DFT results

r²SCAN on PBEsol geometries gives In on Al's site at the 1/2⟨110⟩ edge dislocation in Al (Fm-3m) (Burgers vector 1/2⟨110⟩, line along ⟨112⟩, glide plane (111), one defect per 9.8 Å of line) (remark: this method missed its lab check) a defect–dislocation binding energy, positive for attraction of 0.43 eV. PBEsol on r²SCAN geometries gives As replacing Si at the coherent twin interface with (111) twin plane in Si (Fd-3m) (charge +1) (remark: not checked against measurements) a ΔE_seg (site adjacent to the fault plane, nearest position, negative = segregation favored) of -0.017 eV. PBEsol at r²SCAN's lattice predicts that C on Si's site next to interstitial Li in alpha-quartz SiO2 (P3221) (charge 0, C1 symmetry, local vibrational mode: the 2nd highest of 3, mainly a stretch of O-C, in a phonon gap) (remark: its lab check passed, but had no case like this) has a harmonic frequency ω of 994 cm⁻¹. r²SCAN + Boltzmann transport with a constant mean free path predicts that LuAuGe (P63mc) (r2SCAN structure) (remark: this method missed its lab check; the mean Hall coefficient's sign depends on the scattering that is assumed) has a weak-field ordinary Hall coefficient at 295 K with the magnetic field along the a axis of -88.5 ×10⁻¹⁰ m³/C, a low-field ordinary Hall coefficient RH at 295 K for B ∥ c of -10.0 ×10⁻¹⁰ m³/C and an orientationally averaged weak-field ordinary Hall coefficient at 295 K of -62.3 ×10⁻¹⁰ m³/C. ωB97M-V//ωB97X-D3(BJ) predicts that (CF3)2CO⁻(g) → CF3CO⁻(g) + CF3(g) (parent molecule: hexafluoroacetone) (remark: not checked against measurements) has a D(0 K) of 3.36 eV. transition-state theory on HSE06-D3(BJ)//r²SCAN+rVV10 predicts that the reaction C2H3O2* + H* → AcOH at a full inhibitor layer of acetic acid (bound by AcOH + NH2* → C2H3O2* + NH3; 4.3 per nm²) on amorphous Si3N4 with 4.3 NH2 and 4.3 NH per nm² (1.16 nm² cell) (remark: r2SCAN+rVV10 missed its lab check on layers' densities and losses; a higher saddle may lie on the way; its edge-sharing tetrahedra may be unusually reactive; one patch of a glass that a learned potential made; the loss may only thin the layer; the saddle may be that of another motion; the slab has a lower form) has a log₁₀ of the net reaction rate per surface site (s⁻¹) at 150 °C, side reactions ignored of -30.4, a log₁₀ of the net reaction rate per surface site (s⁻¹) at 250 °C, side reactions ignored of -21.1, a log₁₀ of the net reaction rate per surface site (s⁻¹) at 350 °C, side reactions ignored of -14.9 and a log₁₀ of the net reaction rate per surface site (s⁻¹) at 450 °C, side reactions ignored of -10.4. RPBE//rev-vdW-DF2 gives AlH[MeC(NMe)2] on the Ru(0001) surface (Me-amd: N,N'-dimethylacetamidinate) (remark: the same calculation in rev-vdW-DF2 missed its lab check) a reaction energy to form it from solid aluminum and gaseous CH4, NH3 and H2 of 2.81 eV. r²SCAN+rVV10 predicts that a shorted capacitor of polar (Pca21) ZrO2 (001) between IrAl(110) electrodes (8 cation planes thick, CsCl-type IrAl strained to fit the film, abrupt single-domain model, polarization counted from cubic fluorite, at the interface that the polarization points away from) (remark: not checked against measurements; the film reconstructed here) has a distance along the interface normal from the film's last cations to the 1st electrode layer of 2.74 Å, a first-layer buckling of the electrode of 0.49 Å, an areal charge density σ of the nearer electrode half from Bader analysis of 3.81 e/nm², a mean Bader charge on the outermost oxygen atoms of the film of -1.39 e and a Δz_max of the film's O beyond its outermost cations of 1.53 Å. hybrid DFT (HSE06) gives HfO2 in the tetragonal P42/nmc structure with Ba replacing 6.25% of the cations, charge-balanced by vacancies on 3.12% of the O sites (stress-free, one quasi-random Hf30Ba2O62 cell) (remark: not checked against measurements; the tetragonal cell is distorted, and is tetragonal only on average) a mean optical dielectric constant of 4.36. DFT (LDA) predicts that La,Nb-codoped polar orthorhombic HfO2 (Pca2₁) with 12.5% La and 12.5% Nb on the cation sites (stress-free, one quasi-random Hf24La4Nb4O64 cell) (remark: not checked against measurements) has a unit-cell parameter a of 5.222 Å, a b lattice parameter of 5.049 Å and a c-axis length of 5.066 Å. r²SCAN-D4//ωB97X-D3(BJ) gives gaseous HfOI2 (name: diiodooxohafnium) (remark: not checked against measurements; probably a little low, as the bonds to iodine come out too short) a vertical electron affinity EA_v of 2.26 eV and an E(neutral) − E(anion) at the anion's equilibrium geometry of 2.46 eV. optB88-vdW on rev-vdW-DF2 geometries gives an ordered monolayer of the carboxylic acid C13H26O2 (R-COOH → RCOO* + H*, R = dodecyl, H* on a surface anion) on Al2O3(0001) (α phase, clean surface) (remark: not checked against measurements; a small difference, which magnifies errors) an incremental reaction energy per added molecule (2.56 → 3.41 nm⁻², negative if exothermic) of -4.5 eV and an incremental reaction energy per added molecule (3.41 → 5.11 nm⁻², negative if exothermic) of -3.3 eV.